Calculated properties

Al4Rh3 (Cmmm) was studied in DFT-r2SCAN, where its volume equals 14.7 Å^3/atom.

Ba4Ir9O27 (P-3m1) (double counting: following, kelvin: 600) was studied in r2SCAN+DMFT at 600 K, paramagnetic, where its DMFT-calculated electronic gap of the paramagnet equals 0.0 eV, its largest long-lived local moment along one axis in paramagnetic DMFT equals 0.19 μ_B and its largest single-axis instantaneous local moment from dynamical mean-field theory equals 1.48 μ_B.